DFT results

r2SCAN meta-GGA gives monoclinic TlCuAsO4 [C2/c] (at 600 K) a cubic forces at classical thermal displacements percent of harmonic of 25, a four phonon percent of heat carrying phonons scattering of 30 and a tunnelling percent of conductivity of 47.